Simulation summary

formula & space group & case & theory & remark & result \\
\hline
Si_1 on Ag(111) & - & - & RPBE & the same calculation in r2SCAN+rVV10 missed its lab check on barriers & hopping diffusion barrier in the easiest direction 0.058 eV; barrier for exchange with a surface atom 0.370 eV \\
CH$_{4}$/a-Al$_{2}$O$_{3}$ with 7.2 surface OH groups per nm² & - & molecular adsorption, coverage 0.90 nm⁻² & rev-vdW-DF2//r²SCAN+rVV10 & not checked against measurements; one small patch, and a learned potential made the glass; the surface is metastable, as it has a lower form & adsorption energy (negative if bound) -0.19 eV \\
Ni–Cl bond scission of NiCl* to Ni* + Cl* over Ni(111) & - & - & harmonic transition-state theory on rev-vdW-DF2 & this method missed its lab check on barriers & log10 of the forward rate constant in s⁻¹ (200 °C) 9.9; log10 of the forward rate constant in s⁻¹ (300 °C) 10.4; log10 of the forward rate constant in s⁻¹ (400 °C) 10.7; log10 of the backward rate constant in s⁻¹ (300 °C, per site at unit coverages) 10.9 \\
hexagonal La2O3 & P-3m1 & interstitial Na, in the lowest form on its migration path & r²SCAN & not checked against measurements & lowest principal value of the elastic dipole (positive if it expands the crystal) (charge +1, Fermi level at the valence band top) 3.5 eV; middle principal value of the elastic dipole (positive if it expands the crystal) (charge +1, Fermi level at the valence band top) 3.5 eV; highest principal value of the elastic dipole (positive if it expands the crystal) (charge +1, Fermi level at the valence band top) 5.6 eV \\
first transition state in the aqueous oxidation of the Si-H bond of Si(SiH3)2F-H (a cluster model of silicon) by peracetic acid & - & 3 further explicit waters, etchant at 1 mol/L, multistep oxidation; at this point: Si-O forms and 2 H transfers & B3LYP-D4/C-PCM & - & Si-H distance (bond to the leaving group) 1.490 Å; magnitude of the imaginary frequency 506 cm-1; Si-O distance (forming bond) 1.979 Å; angle between the forming bond and the bond to the leaving group 78 degrees \\
BCl$_{3}$ adsorbed on the fluorinated m-HfO$_{2}$($\bar{1}$11) surface with a surface F density of 18.3 nm⁻² & - & molecular adsorption, coverage 0.76 nm⁻² & r²SCAN+rVV10 & the surface is metastable, as it has a lower form & deformation energy of the surface 0.03 eV; deformation energy of the adsorbate 0.01 eV; interaction energy of the deformed adsorbate and surface -0.48 eV; nonlocal dispersion term of the adsorption energy -0.31 eV; zero-point energy change on adsorption 0.01 eV; highest harmonic wavenumber of the adsorbate 972 cm-1 \\
interstitial molecular H$_{2}$ in amorphous Ga$_{2}$O$_{3}$ & - & mean over near-void sites & r²SCAN & a learned potential made the glass; not checked against measurements & lowest single-hop barrier (charge 0, from H2 to one H on metal and a hydroxyl) 0.91 eV; lowest single-hop barrier (charge 0, H2 moves to another place) 1.40 eV \\
the gas-phase reaction Mo(PhMe)2 → Mo(PhMe) + PhMe & - & - & a collision-limit estimate on CCSD(T)//PBE0-D3(BJ) with Lindemann falloff & not checked against measurements & log10 of an upper bound on the rate constant in s⁻¹ (300 °C, in 100 Pa of N2) -13.7 \\
bcc Mo(110) roughened by 0.5 monolayer of its own atoms on random lattice sites & - & mean of 2 samples, 112 Å² surface cell & r²SCAN + Boltzmann transport & this method missed its lab check & diffuseness 1 - p of electron scattering (share of drift momentum lost, 0 if specular) 0.770; added resistivity times thickness per surface of a thick film (averaged over current directions) 8.12 μΩ cm nm; added resistivity times thickness per surface of a thick film (current along [001]) 9.73 μΩ cm nm; added resistivity times thickness per surface of a thick film (current along [1-10]) 6.50 μΩ cm nm \\
an O vacancy in amorphous Ga-Zn oxide (Ga:Zn = 5:1) & - & 174-atom sample no. 4 & HSE06 (relaxed in HSE06) + transition-state theory with r²SCAN prefactors & a learned potential made the glass; not checked against measurements & log10 of the defect's diffusivity in cm²/s (at 100 °C, Fermi level at the conduction band minimum, with trapping at charge 0) -38.5; log10 of the defect's diffusivity in cm²/s (at 200 °C, Fermi level at the conduction band minimum, with trapping at charge 0) -30.3; log10 of the defect's diffusivity in cm²/s (at 300 °C, Fermi level at the conduction band minimum, with trapping at charge 0) -24.9; log10 of the defect's diffusivity in cm²/s (at 400 °C, Fermi level at the conduction band minimum, with trapping at charge 0) -21.2 \\
bare Ru(0001) & - & CF3C2H4SH adsorbed, 1.01 nm² cell & r²SCAN+rVV10 & - & molecular adsorption energy (negative if bound) -1.94 eV \\
aqueous-phase Si–F bond scission by water, assisted by HF, in a Si(OSiH$_{3}$)$_{3}$–F cluster representing fluorinated SiO$_{2}$ & - & 3 additional explicit water molecules, 1 M etchant, associative pathway, not the lowest path found & ωB97M-V/SMD//B3LYP-D4 & this method missed its lab check & Gibbs energy barrier at 25 °C (largest rise from the reactants or any minimum reached first) 83.9 kJ/mol \\
cyclo[CH(SiCl)CHCHCHCH] adsorbed on Si-terminated Mo3Si(110) & - & - & rev-vdW-DF2 & - & net Bader charge on the adsorbate -1.45 e; work function change on adsorption (one adsorbate per 1.35 nm²) -0.17 eV; highest harmonic wavenumber of the adsorbate 3004 cm-1 \\
ZrO$_{2}$ + 3.12 at.% La + 3.12 at.% Nb (cation basis), orthorhombic Pbca, antipolar & - & 0 GPa, Zr$_{30}$LaNbO$_{64}$ quasirandom supercell, single configuration & GGA-PBEsol & not checked against measurements & energy relative to the polar Pca21 phase -11.5 meV per formula unit \\
gaseous GaH(OH)⁺ & - & singlet, cation of: hydrido(hydroxo)gallium & ωB97X-D3(BJ) & - & Ga-H distance (center to ligand) 1.506 Å; Ga-O distance 1.692 Å; H-Ga-O angle 173 degrees \\
the reaction 3 Ir(CH2CHCH2)(CO)3(g) + 5 SiH4(g) → Ir3Si5(s) + 3 CH3CHCH2(g) + 9 CO(g) + 17/2 H2(g) & - & - & r²SCAN+rVV10//rev-vdW-DF2 & this method missed its lab check, putting depositions too far uphill & electronic reaction energy -1.70 eV; reaction free energy with each gas at 1 bar (200 °C) -9.76 eV; reaction free energy with each gas at 1 bar (300 °C) -11.32 eV; reaction free energy with each gas at 1 bar (400 °C) -12.88 eV \\